Compound  Case  Functional  Remark  Rising-edge energy at 0.25 Mb in the O K-edge absorption spectrum [eV]  Centroid energy of the O K-edge absorption spectrum between 528 and 548 eV [eV]  Oxygen K-edge absorption peak energy (1st of 4 peaks) [eV]  O K-edge NEXAFS peak energy (2nd peak out of 4) [eV]  O K-edge photoabsorption peak location (no. 3 of 4) [eV]  O K-edge XANES peak energy (peak 4 of 4) [eV]
amorphous In-Ga-Zn oxide (In:Ga:Zn = 1:3:2)  O atom (neighbours Ga at 1.83 Å (which has 4 O), Ga at 1.90 Å (4 O), In at 2.26 Å (6 O)), defect-free, quenched sample 7, 1 eV broadening, energy scale calibrated to ZnO's measured peak  r2SCAN with half a core hole  such values missed their lab check; a learned potential made the glass  532.49  538.83  534.6  535.8  539.0  546.4